DFT results

formula; symmetry; system; functional; remark; result
4H-SiC; #186; pair made of a missing C atom and a Cl-for-C substitution, at two h-type C lattice sites, spin moment 1 μB in the 0 charge state and 0 μB in the -1 charge state; HISS; such barriers missed their lab check, and real ones can be far lower; "height of the crossing point above the initial-state minimum in the configuration coordinate diagram, electron capture at q = 0 0.00 eV; Marcus-theory energy barrier to electron capture, initial charge 0 0.01 eV"
alpha-GaN; -; missing N atom, net magnetization 0 μB (q = +3), 1 μB (q = +2); DD-r²SCAN; "one charge is never the lowest (negative U); from an extrapolated curve; such barriers missed their lab check, and real ones can be far lower"; height of the crossing point above the initial-state minimum in the configuration coordinate diagram, electron capture at q = +3 1.20 eV
monoclinic HfO₂; #14; pair made of a H interstitial and a Sr-for-Hf substitution, net magnetization 0 μB (q = +1), 1 μB (q = 0); r2SCAN; "one charge is never the lowest (negative U); the carrier changes its orbital on the way; the host also self-traps holes; from an extrapolated curve; such barriers missed their lab check, and real ones can be far lower"; "classical hole trapping barrier from configuration-coordinate potential energy curves, defect charge 0 before capture 0.93 eV; Marcus hole-capture barrier, q = 0 1.04 eV"
diamond cubic Si; #227; pair made of a C interstitial and Ga at a substitutional site, N↑ − N↓ equivalent to 1 μB at q = 0 and 0 μB at q = -1, higher-lying local minimum at q = 0; HISS; "from an extrapolated curve; such barriers missed their lab check, and real ones can be far lower"; classical hole trapping barrier from configuration-coordinate potential energy curves, defect charge -1 before capture 1.62 eV